Simulation summary

The (100) face of SrCu2Ge2 [I4/mmm, No. 139] (6.3 Å thick film) was studied in optB88-vdW (remark: doubtful: it includes the strain energy of another functional's geometry), where its surface energy equals 1.08 J/m².
The (110) face of bcc Au (4.6 Å thick film) was studied in EAM (force field), where its surface energy equals 1.24 J/m². In experiments on Au (fcc, Fm-3m), the mean surface energy is 1.4 J/m² (solid surface tension).
Within DFT (PBE), the (11-20) face of AlIr [R-3m, No. 166] (7.0 Å thick film) (remark: doubtful: it includes the strain energy of another functional's geometry) is found to have a surface energy of 2.04 J/m².
The (010) face of CaPtGa [Pnma, No. 62] (8.8 Å thick film) was studied in r²SCAN+SOC (remark: doubtful: it includes the strain energy of another functional's geometry), where its surface energy equals 1.08 J/m².